Simulation summary

- monoclinic (P21/c) HfO2 with Y on 9.38% of the cation sites and V on 9.38% of the cation sites, stress-free, one quasi-random Hf26Y3V3O64 cell: r2SCAN+rVV10 (remark: not checked against measurements) energy relative to the polar o-phase (Pca2_1) -14.6 meV per formula unit
- Hf0.5Zr0.5O2 with the monoclinic P21/c structure and dual cation substitution by Sc (9.38%) and V (9.38%), 0 GPa, Hf13Zr13Sc3V3O64 quasirandom supercell, single configuration: r²SCAN (remark: not checked against measurements) energy relative to the polar o-phase (Pca2_1) -41.5 meV per formula unit
- centrosymmetric orthorhombic (Pbcn) HfO2 with Al dopants on 6.25% and Mo dopants on 3.12% of the metal sites, 0 GPa, Hf29Al2MoO64 quasirandom supercell, single configuration: r²SCAN (remark: not checked against measurements) energy relative to the polar o-phase (Pca2_1) -9.6 meV per formula unit
- antipolar orthorhombic (Pbca) ZrO2 doped with 18.8 cat.% Ho, charge-compensated by oxygen vacancies on 4.69% of the O sites, 0 GPa, Zr26Ho6O61 quasirandom supercell, single configuration: GGA-PBEsol (remark: not checked against measurements; the polar phase is strongly distorted; a more distorted form of the stress-free polar phase is lower; the antipolar phase is strongly distorted; a more distorted form of the stress-free antipolar phase is lower) energy relative to the polar o-phase (Pca2_1) -8.0 meV per formula unit
- (Si, Ce):HfO2, antipolar orthorhombic Pbca, Si/(all cations) = 6.25%, Ce/(all cations) = 6.25%, 0 GPa, Hf28Si2Ce2O64 quasirandom supercell, single configuration: GGA-PBEsol (remark: not checked against measurements) energy relative to the polar o-phase (Pca2_1) 13.8 meV per formula unit
- m-HfO2 (space group P21/c) with substitutional La at 3.12% of cation sites and H at 1.56% of anion sites, 0 GPa, Hf31LaO63H quasirandom supercell, single configuration: r²SCAN (remark: not checked against measurements) energy relative to the polar o-phase (Pca2_1) -46.8 meV per formula unit
- P21/c monoclinic phase of HfO2 with Ho dopants at 12.5% of cation sites and charge-neutralizing O vacancies at 3.12% of sites, 0 GPa, Hf28Ho4O62 quasirandom supercell, single configuration: r²SCAN (remark: not checked against measurements) energy relative to the polar o-phase (Pca2_1) -35.2 meV per formula unit
- antipolar orthorhombic (Pbca) Hf0.75Zr0.25O2 with Si on 3.12% of the cation sites, stress-free, one quasi-random Hf23Zr8SiO64 cell: HSE06 on r2SCAN+rVV10 geometries (remark: not checked against measurements) energy relative to the polar o-phase (Pca2_1) 2.2 meV per formula unit
- monoclinic (P21/c) Hf0.5Zr0.5O2 with Y on 3.12% of the cation sites and H on 1.56% of the anion sites, stress-free, one quasi-random Zr16Hf15YO63H cell: LDA (remark: not checked against measurements) energy relative to the polar o-phase (Pca2_1) -40.4 meV per formula unit
- Hf0.5Zr0.5O2 (monoclinic, P21/c) with anion-site fractions of 1.56% N and 1.56% F, 0 GPa, Hf16Zr16O62NF quasirandom supercell, single configuration: r2SCAN+rVV10 (remark: not checked against measurements) energy relative to the polar o-phase (Pca2_1) -41.3 meV per formula unit
- antipolar orthorhombic (Pbca) Hf0.5Zr0.5O2 doped with 12.5 cat.% Ho, charge-compensated by oxygen vacancies on 3.12% of the O sites, 0 GPa, Hf14Zr14Ho4O62 quasirandom supercell, single configuration: r2SCAN+rVV10 (remark: not checked against measurements) energy relative to the polar o-phase (Pca2_1) -2.2 meV per formula unit
- HfO2 with the monoclinic P21/c structure and dual cation substitution by Al (3.12%) and P (3.12%), 0 GPa, Hf30AlPO64 quasirandom supercell, single configuration: LDA (remark: not checked against measurements; a more distorted form of the stress-free polar phase is lower) energy relative to the polar o-phase (Pca2_1) -49.6 meV per formula unit
- Ti-doped m-Hf0.25Zr0.75O2 (P21/c), 3.12 cat% Ti, 0 GPa, Zr24Hf7TiO64 quasirandom supercell, single configuration: HSE06 on r2SCAN+rVV10 geometries (remark: not checked against measurements) energy relative to the polar o-phase (Pca2_1) -64.6 meV per formula unit
- tetragonal (P42/nmc) Hf0.5Zr0.5O2 with Ge on 6.25% of the cation sites and Ce on 6.25% of the cation sites, stress-free, one quasi-random Hf14Zr14Ge2Ce2O64 cell: r2SCAN+rVV10 (remark: this method missed its lab check) energy relative to the polar o-phase (Pca2_1) -36.2 meV per formula unit
- tetragonal P42/nmc ZrO2 with Ca and W substituting 3.12% and 3.12% of the cations, respectively, 0 GPa, Zr30CaWO64 quasirandom supercell, single configuration: GGA-PBEsol (remark: the same calculation in r2SCAN+rVV10 missed its lab check) energy relative to the polar o-phase (Pca2_1) 13.6 meV per formula unit
- antipolar orthorhombic (Pbca) HfO2 with Ba on 6.25% of the cation sites and Mo on 6.25% of the cation sites, stress-free, one quasi-random Hf28Ba2Mo2O64 cell: r2SCAN+rVV10 (remark: not checked against measurements) energy relative to the polar o-phase (Pca2_1) -10.4 meV per formula unit